Calculated properties

compound  system  theory  remark  log10 of the uptake selectivity for W(110) over HfO₂ (ratio of rates) at 150 °C  log10 of the uptake selectivity for W(110) over HfO₂ (ratio of rates) at 250 °C  log10 of the uptake selectivity for W(110) over HfO₂ (ratio of rates) at 350 °C
clean W(110) vs. amorphous HfO₂ with 6.7 OH/nm²  initial uptake of (cyclopentadienyl)tris(dimethylamido)zirconium with no inhibitor, p_precursor = 10 Pa  transition-state theory on r2SCAN+rVV10 (no better than guessing on published processes)  this method missed its lab check on sticking probabilities; first steps on ideal surfaces, not a film's selectivity; one patch of a glass that a learned potential made; this approach missed its lab check on selectivity; uptake on HfO2 may be too high; uptake on W(110) may be too high  0.0  0.0  0.0